Formula, Symmetry, Case, Method, Remark, Result
wurtzite AlN, P63mc, "Hf on Al's site, net spin 1 μB at charge 0 and 2 μB at charge -1", HSE06 + one-dimensional multiphonon theory, "the spin is unsure; such values missed their lab check badly, and real capture can be far faster", "electron capture cross section by direct multiphonon emission at 300 K for the defect in charge state 0 4.3e-17 cm²; electron capture cross section by direct multiphonon emission at 150 K for the defect in charge state 0 5.3e-18 cm²; electron capture cross section by direct multiphonon emission at 450 K for the defect in charge state 0 1.2e-16 cm²; Cn (300 K, direct multiphonon capture, defect charge q = 0 before capture) 9.2e-10 cm³/s; local Arrhenius activation energy of the electron-capture cross-section σn at about 300 K, trap charge 0 before capture 0.07 eV"
corundum (aluminum oxide), -, "point defect Moᵢ, total spin moment of 2 μB in the +2 charge state and 1 μB in the +1 charge state", HISS + one-dimensional multiphonon theory with HSE06 coupling, "from an extrapolated curve; other routes probably dominate; such values missed their lab check badly, and real capture can be far faster", electron capture cross section by direct multiphonon emission at 300 K for the defect in charge state +2 2.2e-22 cm²
bixbyite indium(III) oxide, "Ia-3, #206", "point defect Ag_In, In site type: 6 × O at mean 2.19 Å, spin polarization 0 μB at q = 0 and 1 μB at q = -1", DD-r2SCAN + one-dimensional multiphonon theory with HSE06 coupling, "the host also self-traps holes; other routes probably dominate; such values missed their lab check badly, and real capture can be far faster", "direct nonradiative multiphonon hole capture cross section at T = 300 K, initial charge state -1 9.6e-19 cm²"
diamond cubic silicon, "Fd-3m, #227", "(Ga_Si–Ga_Si) defect complex, total spin moment of 0 μB in the 0 charge state and 1 μB in the -1 charge state", r2SCAN + one-dimensional multiphonon theory with HSE06 coupling, "from an extrapolated curve; such values missed their lab check badly, and real capture can be far faster", electron capture cross section by direct multiphonon emission at 300 K for the defect in charge state 0 1.6e-16 cm²
HZO (HfZrO₄), "Pc, #7", "point defect Nᵢ, total spin moment of 0 μB in the -1 charge state and 1 μB in the -2 charge state", HSE06 + one-dimensional multiphonon theory, "one charge is never the lowest (negative U); the carrier changes its orbital on the way; the host also self-traps holes; other routes probably dominate; such values missed their lab check badly, and real capture can be far faster", "direct nonradiative multiphonon hole capture cross section at T = 300 K, initial charge state -2 1e-20 cm²; direct nonradiative multiphonon hole capture cross section at T = 150 K, initial charge state -2 5.7e-21 cm²; direct nonradiative multiphonon hole capture cross section at T = 450 K, initial charge state -2 2.4e-20 cm²; Cp (300 K, direct multiphonon capture, defect charge q = -2 before capture) 7.5e-14 cm³/s; apparent activation energy Eσ for hole capture at charge -2, from the cross-section near 300 K 0.05 eV"
rutile titanium dioxide, "P4₂/mnm, #136", "point defect Pt_Ti, total spin moment of 2 μB in the +2 charge state and 1 μB in the +1 charge state", HSE06 + one-dimensional multiphonon theory, "the spin is unsure; depends on the cell's size; the host also self-traps holes; such values missed their lab check badly, and real capture can be far faster", "direct nonradiative multiphonon hole capture cross section at T = 300 K, initial charge state +1 1.7e-15 cm²; direct nonradiative multiphonon hole capture cross section at T = 150 K, initial charge state +1 2.4e-15 cm²; direct nonradiative multiphonon hole capture cross section at T = 450 K, initial charge state +1 1.4e-15 cm²; Cp (300 K, direct multiphonon capture, defect charge q = +1 before capture) 1.2e-08 cm³/s; apparent activation energy Eσ for hole capture at charge +1, from the cross-section near 300 K -0.01 eV"
IGZO (InGaZnO₄), "P2/m, #10", "(Oᵢ–Hf_In) defect complex, ordered-cation cell, In site, coordination number 6 (O), d_avg = 2.19 Å, M = 1 μB (q = 0), M = 0 μB (q = -1)", DD-r2SCAN + one-dimensional multiphonon theory with HSE06 coupling, "one charge is never the lowest (negative U); other routes probably dominate; such values missed their lab check badly, and real capture can be far faster", "electron capture cross section by direct multiphonon emission at 300 K for the defect in charge state 0 2.3e-18 cm²; direct nonradiative multiphonon hole capture cross section at T = 300 K, initial charge state -1 1.2e-20 cm²"
zincblende gallium arsenide, "F-43m, #216", "point defect Rh_Ga, total spin moment of 1 μB in the +1 charge state and 2 μB in the 0 charge state", HSE06 + one-dimensional multiphonon theory, "the spin is unsure; from an extrapolated curve; such values missed their lab check badly, and real capture can be far faster", "direct nonradiative multiphonon hole capture cross section at T = 300 K, initial charge state 0 1.1e-15 cm²; direct nonradiative multiphonon hole capture cross section at T = 150 K, initial charge state 0 1.8e-16 cm²; direct nonradiative multiphonon hole capture cross section at T = 450 K, initial charge state 0 2.6e-15 cm²; Cp (300 K, direct multiphonon capture, defect charge q = 0 before capture) 1.7e-08 cm³/s; apparent activation energy Eσ for hole capture at charge 0, from the cross-section near 300 K 0.06 eV"